crystal & system & method & remark & result \\
\hline
niobium-doped Ga$_{2}$O$_{3}$ in the α (R-3c) phase (Nb on 3.12% of Ga sites, 1.3×10²¹ Nb atoms per cm³) & non-SOC calculation, ordered array of neutral impurities, host at its undoped r2SCAN lattice constants & LAK on r2SCAN geometries & not checked against measurements; one dopant per cell can't show mixed charge states & free carriers per dopant in the host bands 0.00 \\
GaAlAs$_{2}$ (P-4m2) doped with carbon to 6.8×10²⁰ cm⁻³ (6.25% of the aluminum sites) & chemically ordered alloy, periodic neutral impurities, r2SCAN lattice of the undoped host, spin-orbit coupling neglected & DFT-r2SCAN & not checked against measurements; one dopant per cell can't show mixed charge states & free carriers per dopant in the host bands 0.00 \\
2H-MoS$_{2}$ (space group P63/mmc) with Cl replacing 1.56% of the S atoms (5.8×10²⁰ cm⁻³) & layered bulk, q = 0 dopants in a periodic supercell, cell fixed at the host r2SCAN+rVV10 lattice, dopant site m, spin-orbit coupling not included & TASK on r2SCAN+rVV10 geometries & not checked against measurements; another form is close in energy, and other methods may prefer it; one dopant per cell can't show mixed charge states & free carriers per dopant in the host bands 0.00 \\
4H-SiC (space group P6₃mc) in which S replaces 2.78% of the Si atoms (1.3×10²¹ cm⁻³) & neutral periodic dopants at a hexagonal site (4 C neighbours), undoped r2SCAN lattice, m site symmetry, no spin-orbit & HSE06 on r2SCAN geometries & not checked against measurements; another form is close in energy, and other methods may prefer it; one dopant per cell can't show mixed charge states & free carriers per dopant in the host bands 0.00 \\
P-substituted β-Ga$_{2}$O$_{3}$ (C2/m, P on Ga sites, P/(P+Ga) = 8.33 at.%, 3.2×10²¹ cm⁻³) & neutral impurity under periodic boundary conditions, site surrounded by 4 O, site-symmetry group m (C$_{s}$), cell held at the undoped r2SCAN lattice, without spin-orbit coupling & HSE06 on r2SCAN geometries & not checked against measurements; another form is close in energy, and other methods may prefer it; one dopant per cell can't show mixed charge states & free carriers per dopant in the host bands 0.00 \\
2H-MoTe$_{2}$ (space group P63/mmc) with Br replacing 1% of the Te atoms (2.6×10²⁰ cm⁻³) & layered bulk, q = 0 dopants in a periodic supercell, cell fixed at the host r2SCAN+rVV10 lattice, dopant site m, spin-orbit coupling not included & r2SCAN on r2SCAN+rVV10 geometries & not checked against measurements; another form is close in energy, and other methods may prefer it; one dopant per cell can't show mixed charge states & free carriers per dopant in the host bands 0.00 \\
AlSb (space group F-43m) doped with 2.7×10²⁰ cm⁻³ Sn occupying 1.56% of the Al sublattice & periodically arranged neutral impurities, cell dimensions from r2SCAN+rVV10 for the undoped crystal, no spin-orbit interaction & DFT-r2SCAN & not checked against measurements; one dopant per cell can't show mixed charge states & free carriers per dopant in the host bands 0.00 \\
InAlP$_{2}$ (P-4m2) with 1.56% of the P sites occupied by O (3.4×10²⁰ cm⁻³) & chemically ordered alloy, periodic neutral impurities, r2SCAN lattice of the undoped host, spin-orbit coupling neglected & LAK on r2SCAN geometries & not checked against measurements; one dopant per cell can't show mixed charge states & free carriers per dopant in the host bands 0.00 \\
Zn$_{2}$SnO$_{4}$ (P$_{4122}$) with 12.5% of the Zn sites occupied by Hf (3.1×10²¹ cm⁻³) & charge-neutral periodic doping, site bonded to 6 oxygen atoms, cell fixed to the undoped r2SCAN lattice, dopant site symmetry 1, no spin-orbit interaction & TASK on r2SCAN geometries & not checked against measurements; another form is close in energy, and other methods may prefer it; one dopant per cell can't show mixed charge states & free carriers per dopant in the host bands 0.00 \\
Zn$_{2}$SnO$_{4}$ (P$_{4122}$) with 25% of the Sn sites occupied by Ce (3.1×10²¹ cm⁻³) & non-SOC calculation, ordered array of neutral impurities, host at its undoped r2SCAN lattice constants & HSE06 on r2SCAN geometries & not checked against measurements & free carriers per dopant in the host bands 0.00; theoretical E$_{g}$ (undoped host) 3.228 eV \\
oxygen-doped 2H-MoS$_{2}$ (P63/mmc) at a doping concentration of 2.3×10²¹ cm⁻³ (6.25% of S sites) & layered bulk, neutral dopants in a periodic supercell, undoped r2SCAN+rVV10 lattice parameters, without SOC & LAK on r2SCAN+rVV10 geometries & not checked against measurements & free carriers per dopant in the host bands 0.00 \\
2H-MoTe$_{2}$ (space group P63/mmc) with Zr replacing 4.17% of the Mo atoms (5.4×10²⁰ cm⁻³) & bulk van der Waals crystal, ordered neutral dopants, lattice fixed at undoped-host r2SCAN+rVV10 values, mm2 (C2v) site, without spin-orbit coupling & LAK on r2SCAN+rVV10 geometries & not checked against measurements; another form is close in energy, and other methods may prefer it; one dopant per cell can't show mixed charge states & free carriers per dopant in the host bands 0.00 \\